DFT results

crystal  space group  functional  remark  result  experiment
MgHfH4  R-3m  DFT-r2SCAN  -  theoretical band gap 0.00 eV  -
HgAsO3  P-31m  r2SCAN with independent particles and HSE06's gap  -  electronic permittivity by independent particles 4.03; spread of the onset of absorption between polarisations 0.81 eV; limiting solar efficiency of a film 500 nm thick 4.9 %; absorption coefficient at 589 nm 0.00 per μm  -
MoMgTe2Br2  P3m1  HSE06 with spin-orbit coupling  -  excess of the least direct gap over the band gap by HSE06 with spin-orbit coupling 0.00 eV; narrowing of HSE06's band gap by spin-orbit coupling 0.22 eV  -
AgLi  Pnma  DFT-r2SCAN  -  density 5.90 g/cm³; energy above competing phases -10 meV/atom; cohesive energy 2.39 eV/atom; states at Fermi level 0.30 per eV per atom  AgLi (CsCl type, Pm-3m): density 5.99 g/cm³
Pb2GeSe3  P-3m1  r2SCAN+rVV10  -  magnetic moment 0.00 μB per atom  -
Cu2YLiSb2  P-3m1  DFT-r2SCAN  -  density 6.61 g/cm³; energy above competing phases 21 meV/atom; cohesive energy 3.72 eV/atom; states at Fermi level 0.08 per eV per atom  -
KN3 (potassium azide)  Pnnm  r2SCAN+rVV10  -  shear modulus 3.4 GPa; Young's modulus 9.8 GPa  -
cristobalite silica  P4_12_12  r2SCAN+rVV10  -  static dielectric constant 4.1  static permittivity 3.81 (cristobalite, ceramic, microwave frequency)
NaSmMnO4  I4mm  DFT-r2SCAN  4f moments left out  magnetic moment 0.00 μB per atom  -
YTl2LiF6  Fm-3m  DFT-r2SCAN  -  electronic permittivity by r2SCAN 2.91  -
InNi3N  Pm-3m  PBEsol, Reuss's bound at 300 K  -  Reuss bulk modulus at 300 K by PBEsol 197 GPa  -
PbCl2-type ThS2  Pnma  DFT-HSE06  -  theoretical band gap 1.84 eV  -